Computed values

| formula | space group | system | method | result |
|---|---|---|---|---|
| dinickel germanide | P63/mmc | +0.5% equibiaxial strain in (11-20) | DFT-PBEsol | mean density of states in a window of roughly ±0.2 eV centred on EF 0.611 states/eV per atom; total energy per atom referenced to zero strain 0.487 meV atom⁻¹; average in-plane stress (σxx + σyy)/2 (tensile > 0) 1.209 GPa |
| AuCu4Sn | F-43m | - | PET-OMat-S (machine-learned potential) | wavenumber of the lowest-lying optical phonon at the Brillouin zone centre (negative if imaginary) 40.04 cm⁻¹ |
| Hf3TaCN3 | Pm-3m | - | DFT-PBEsol | mean atomic volume 11 Å^3/atom |
| Cd2Mg2STe2Se | Amm2 | - | DFT-PBEsol | me* 0.14 mₑ |
| Ba3SrGa4Si4 | P-6m2 | - | DFT (r2SCAN) | mean atomic volume 26 Å^3/atom |
| Sn6SiGe5 | Cm | - | hybrid DFT (HSE06) | mean atomic volume 28 Å^3/atom |
| BeHg3Te4 (beryllium mercury telluride) | P-4m2 | - | N12 | mean atomic volume 32 Å^3/atom |
| Au-Cd compound AuCd | R-3m | at the lattice parameters of AuAg | DFT (r2SCAN) | mean density of states in a window of roughly ±0.2 eV centred on EF 0.276 states/eV per atom; mean Fermi velocity ⟨vF⟩ 12.69 10⁵ m/s |